Simulation summary

| Compound | System | Functional | Remark | Result |
|---|---|---|---|---|
| the reaction Ru(CH2CHCHCH2)(PhEt)* → Ru(PhEt)* + CH2CHCHCH2* on Ru(10-11) | PhEt: ethylbenzene | harmonic transition-state theory on optB88-vdW//rev-vdW-DF2 | the same calculation in rev-vdW-DF2 missed its lab check on barriers; an adsorbate's ring lies on the surface, and has nearly left its metal | log10 of the forward rate constant in s⁻¹ at 200 °C 11.5; log10 of the forward rate constant in s⁻¹ at 300 °C 11.7; log10 of the forward rate constant in s⁻¹ at 400 °C 11.9 |
| the reaction HCHO* → HCO* + H* on Rh(111) precovered with 6.0 Cl per nm² | 1.01 nm² cell | harmonic transition-state theory on rev-vdW-DF2 | this method missed its lab check on clean surfaces' barriers | log10 of the forward rate constant in s⁻¹ at 200 °C 11.2; log10 of the forward rate constant in s⁻¹ at 300 °C 11.3; log10 of the forward rate constant in s⁻¹ at 400 °C 11.4; log10(k_rev/s⁻¹) at 300 °C, per site at unit coverages 6.9 |
| reaction MoCp(CO)2(NO)* → Mo(CO)2(NO)* + (Cp)* on Mo(321) precovered with 6.6 CO per nm² | 1.67 nm² cell | harmonic transition-state theory on rev-vdW-DF2 | this method missed its lab check on clean surfaces' barriers; the layer rearranges into a higher form than its reference, and a lower one may exist; only an estimate, as no saddle converged; may be too fast, as any rise to the separated fragments isn't counted | log10 of the forward rate constant in s⁻¹ at 200 °C -24.6; log10 of the forward rate constant in s⁻¹ at 300 °C -17.9; log10 of the forward rate constant in s⁻¹ at 400 °C -13.2; log10 of the unblocked reaction probability per gas-surface encounter at 300 °C (no blocking by the layer) 0.0 |
| HCHO* → CH₂* + O* on Ir(111) precovered with 7.8 Cl/nm² | 1.03 nm² cell | harmonic transition-state theory on rev-vdW-DF2 | this method missed its lab check on clean surfaces' barriers; the layer rearranges into a higher form than its reference, and a lower one may exist; an adsorbed state may be short-lived; the barrier may be too high, as the path starts above the reactants' lowest state; the search may have missed a lower arrangement of the layer; a lower path, on which other bonds change too, may exist | log10 of the forward rate constant in s⁻¹ at 200 °C -9.2; log10 of the forward rate constant in s⁻¹ at 300 °C -5.4; log10 of the forward rate constant in s⁻¹ at 400 °C -2.7 |
| surface step Cu(dmap)2* → Cu(CH₃N(CH₃)CH₂C(CH₃)O)(dmap)* + H* on the Al-terminated θ-CuAl₂(001) surface with a precoverage of 2.7 CH₃CH(CH₂)CH₃ per nm² | 1.83 nm² cell, dmap: 1-dimethylamino-2-propoxide | harmonic transition-state theory on r2SCAN+rVV10//rev-vdW-DF2 | the same calculation in rev-vdW-DF2 missed its lab check on clean surfaces' barriers; the surface itself rearranges; the layer rearranges into a higher form than its reference, and a lower one may exist; the search may have missed a lower arrangement of the layer; may be too fast, as any rise to the separated fragments isn't counted | log10 of the forward rate constant in s⁻¹ at 200 °C -2.7; log10 of the forward rate constant in s⁻¹ at 300 °C 0.1; log10 of the forward rate constant in s⁻¹ at 400 °C 2.1 |
| *COOH → *CO₂ + *H on Ni₂Al₃(101̄1) (Al-terminated) | - | harmonic transition-state theory on r2SCAN+rVV10//rev-vdW-DF2 | the same calculation in rev-vdW-DF2 missed its lab check on barriers | log10 of the forward rate constant in s⁻¹ at 200 °C 3.5; log10 of the forward rate constant in s⁻¹ at 300 °C 5.1; log10 of the forward rate constant in s⁻¹ at 400 °C 6.2; log10(k_rev/s⁻¹) at 300 °C, per site at unit coverages -3.3 |
| dissociation of adsorbed CH₂NH into adsorbed CH₂N and H on the Al/Ru-terminated RuAl(110) surface | - | harmonic transition-state theory on rev-vdW-DF2 | this method missed its lab check on barriers | log10 of the forward rate constant in s⁻¹ at 200 °C 7.6; log10 of the forward rate constant in s⁻¹ at 300 °C 8.6; log10 of the forward rate constant in s⁻¹ at 400 °C 9.3; log10(k_rev/s⁻¹) at 300 °C, per site at unit coverages 2.7; common logarithm of the reaction probability per molecule striking the surface from the gas at 300 °C 0.0 |
| process Hf(NH₂)Br₂(a) → Hf(HBr)(NH)Br(a) at the Hf/N-terminated HfN(100) surface | - | harmonic transition-state theory on optB88-vdW//rev-vdW-DF2 | the same calculation in rev-vdW-DF2 missed its lab check on barriers; the path's real top is probably higher; probably too high; only an estimate, as no saddle converged | log10 of the forward rate constant in s⁻¹ at 200 °C -8.3; log10 of the forward rate constant in s⁻¹ at 300 °C -4.3; log10 of the forward rate constant in s⁻¹ at 400 °C -1.5; log10 k_b(300 °C) in s⁻¹, backward reaction 13.1 |
| cleavage of Si₂H₆* to 2 SiH₃* on Co/Si-terminated CoSi(100) at 3.4 CH₂CHCH₂ nm⁻² precoverage | 1.17 nm² cell | harmonic transition-state theory on optB88-vdW//rev-vdW-DF2 | the same calculation in rev-vdW-DF2 missed its lab check on clean surfaces' barriers; the layer rearranges into a higher form than its reference, and a lower one may exist; an adsorbed state may be short-lived; it may split as it lands; only an estimate, as no saddle converged | log10 of the forward rate constant in s⁻¹ at 200 °C 2.7; log10 of the forward rate constant in s⁻¹ at 300 °C 4.4; log10 of the forward rate constant in s⁻¹ at 400 °C 5.6 |
| reaction Ti(N(CH3)2)3(Cp)* + H* → Ti(N(CH3)2)2(Cp)* + HN(CH3)2* on N/Ti-terminated TiN(100) | - | harmonic transition-state theory on r2SCAN+rVV10//rev-vdW-DF2 | the same calculation in rev-vdW-DF2 missed its lab check on barriers | log10(k_f/s⁻¹) at 200 °C, per site at unit coverages -6.3; log10(k_f/s⁻¹) at 300 °C, per site at unit coverages -2.9; log10(k_f/s⁻¹) at 400 °C, per site at unit coverages -0.5; log10(k_rev/s⁻¹) at 300 °C, per site at unit coverages -16.6 |
| transfer of one N(CH₃)₂ group from adsorbed Mo(N(CH₃)₂)3 to the Si-terminated Mo₅Si₃(110) surface to leave adsorbed Mo(N(CH₃)₂)2 | - | harmonic transition-state theory on rev-vdW-DF2 | this method missed its lab check on barriers | log10 of the forward rate constant in s⁻¹ at 200 °C 11.4; log10 of the forward rate constant in s⁻¹ at 300 °C 11.6; log10 of the forward rate constant in s⁻¹ at 400 °C 11.7; log10(k_rev/s⁻¹) at 300 °C, per site at unit coverages 0.8 |
| HCl* → Cl* + H* on Si/Ti-terminated Ti₅Si₃(0001) | - | harmonic transition-state theory on optB88-vdW//rev-vdW-DF2 | the same calculation in rev-vdW-DF2 missed its lab check on barriers; the program warned about an electronic state; the saddle is mainly another motion than the bond's breaking | log10 of the forward rate constant in s⁻¹ at 200 °C 12.7; log10 of the forward rate constant in s⁻¹ at 300 °C 12.7; log10 of the forward rate constant in s⁻¹ at 400 °C 12.7; log10(k_rev/s⁻¹) at 300 °C, per site at unit coverages -17.9; common logarithm of the reaction probability per molecule striking the surface from the gas at 300 °C 0.0 |